- ZnAlAsSe [R3m, No. 160], H in an interstitial position, growth conditions most conducive to defect formation: r2SCAN with HSE06 band edges formation energy E<sub>f</sub> of the defect with charge +1 for a Fermi level at the top of the valence band 0.68 eV, formation energy E<sub>f</sub> of the defect with charge -1 for a Fermi level at the top of the valence band 3.44 eV
- (001)-oriented Pt<sub>2</sub>CuZn surface [I4/mmm, No. 139], outermost layer half a layer of CuZn, subsurface 2 Pt: r2SCAN meta-GGA surface energy 1.95 J/m^2
- CaSnO3 [Pnma], Ca vacancy: r2SCAN with HSE06 band edges (remark: further charges may be stable) number of unpaired electrons in the +2 charge state 0.00, number of unpaired electrons in the -1 charge state 1, number of unpaired electrons in the -2 charge state 0.00
- (010)-oriented AuV<sub>2</sub>S<sub>4</sub> surface [Imm2, No. 44], outermost layer 2 S, subsurface 2 V, from the bulk band edges: r2SCAN meta-GGA ionization energy 6.10 eV
- cubic SrTiO<sub>3</sub>: r2SCAN meta-GGA energy above the convex hull 0.0 meV per atom, cohesive energy (E<sub>coh</sub>) 6.45 eV per atom, mass density 5.11 g/cc [experiment: density 5.12 g/cm³ (293 K)]
- BaLa<sub>2</sub>PtO<sub>5</sub> [P4/mbm, No. 127], Ba on the La site: r2SCAN with HSE06 band edges (remark: further charges may be stable) number of unpaired electrons in the 0 charge state 1, number of unpaired electrons in the -1 charge state 0.00
- (10-10)-oriented RbMgCl<sub>3</sub> surface [P6<sub>3</sub>/mmc, No. 194], outermost layer 2 Cl, subsurface RbMg<sub>2</sub>Cl and, on the other side, outermost layer Rb<sub>2</sub>Cl<sub>2</sub>, subsurface 2 Cl: r2SCAN+rVV10 averaged surface energy E<sub>surf</sub> 0.32 J/m^2, filled surface-state position with respect to the VB maximum 0.16 eV, unoccupied surface-state position below the conduction band edge 0.16 eV, average isotropic surface stress (positive = tensile) 0.1 N/m
- Cu<sub>2</sub>InAlTe<sub>4</sub> [I-42m, No. 121], Al monovacancy, growth conditions most conducive to defect formation: r2SCAN+rVV10 with HSE06 band edges ΔH<sub>f</sub> (E<sub>F</sub> = E<sub>VBM</sub> + E<sub>g</sub>/2) 1.40 eV
- Mg3ZnO4 [P4/mmm], Al on Mg's site, site 1a at 0 0 0: r2SCAN with HSE06 band edges donor ionization energy (0/+) 0.03 eV
- RbHSO<sub>4</sub> [Pc, No. 7], Rb self-interstitial: r2SCAN with HSE06 band edges (remark: further charges may be stable) zero-phonon line energy E<sub>ZPL</sub> for capture of a hole by the defect with charge 0 4.38 eV, reorganization energy for hole capture by the q = 0 defect 3.76 eV, mean phonon energy E<sub>ph</sub> for capture of a hole by the 0 charge state 55 meV, Huang–Rhys factor S (lower bound, hole capture, q = 0) 68.4, classical barrier ΔE<sub>b</sub> for non-radiative hole capture in the 0 charge state 0.03 eV
- PrAs [Fm-3m, No. 225]: r2SCAN+rVV10 E<sub>form</sub> -1.78 eV per atom [experiment: formation enthalpy -1.59 eV/atom (NaCl structure)]
- cubic SrF<sub>2</sub> [Fm-3m, No. 225], neutral F monovacancy, F-rich: r2SCAN meta-GGA unrelaxed E<sub>form</sub> 6.95 eV, total magnetic moment change ΔM 1 μB
- Lu<sub>5</sub>GaS<sub>9</sub> [P-1, No. 2], Ga on the Lu site, Wyckoff position 2i (0.04, 0.19, 0.46): r2SCAN with HSE06 band edges (remark: further charges may be stable) number of unpaired electrons in the +2 charge state 0.00, number of unpaired electrons in the 0 charge state 0.00, number of unpaired electrons in the -1 charge state 1, number of unpaired electrons in the -2 charge state 0.00
- alpha-quartz SiO<sub>2</sub>, K–S complex (K<sub>i</sub>–S<sub>O</sub>): r2SCAN meta-GGA (remark: the host may rearrange around S_O–K_i(0); the host may rearrange around S_O–K_i(-1)) metastable acceptor ionization energy (−/0) 4.68 eV
- In2TeSe4 [I4/m], (100) surface, ending in Se over Se and In2Te: r2SCAN+rVV10 filled surface-state position with respect to the VB maximum 0.22 eV, azimuthally averaged tensile surface stress 0.1 N/m
- Ba<sub>5</sub>Ti<sub>4</sub>MoO<sub>15</sub> [Cmmm, No. 65]: r2SCAN meta-GGA E<sub>form</sub> -3.25 eV per atom